Computed values

At the transition-state theory on r²SCAN+rVV10 level, 1-hexene adsorbed on amorphous SiO2 with 4.1 OH per nm² (1.45 nm² cell, gas at 10 Pa) (remark: not checked against measurements; one patch of a glass that a learned potential made; the slab has a lower form) shows a log10 of the equilibrium fractional coverage by the intact molecule, ignoring reactions (250 °C) of -6.4. According to transition-state theory on optB88-vdW//r²SCAN+rVV10, (ethylcyclopentadienyl)(pyrrolyl)ruthenium adsorbed on OH- and NH-terminated β-Si3N4(0001) (6.0 OH/nm², 6.0 NH/nm²) (1.50 nm² slab cell, gas phase at 10 Pa) (remark: not checked against measurements; the slab has a lower form) has a log10 of the equilibrium fractional coverage by the intact molecule, ignoring reactions (250 °C) of -3.4. According to transition-state theory on rev-vdW-DF2//r²SCAN+rVV10, methoxo(methyl)bis(methylcyclopentadienyl)hafnium adsorbed on a full inhibitor layer of butanethiol (bound by BuSH → C4H9S* + ½ H2; 5.7 per nm²) on bare Ru(0001) (1.57 nm² cell, gas at 10 Pa) (remark: not checked against measurements; with estimated vibrations) has a log10 of the equilibrium fractional coverage by the intact molecule, ignoring reactions (250 °C) of -10.6. According to transition-state theory on r²SCAN+rVV10, bis(ethylbenzene)molybdenum adsorbed on a full inhibitor layer of (dimethylamino)trimethylsilane (bound by SiMe3(NMe2) → SiC5H14N* + ½ H2; 2.0 per nm²), less one molecule per cell, on W (110), bare (1.48 nm² slab cell, gas phase at 10 Pa) (remark: not checked against measurements; a structure isn't fully relaxed; with estimated vibrations) has a log10 of the equilibrium fractional coverage by the intact molecule, ignoring reactions (250 °C) of 0.0.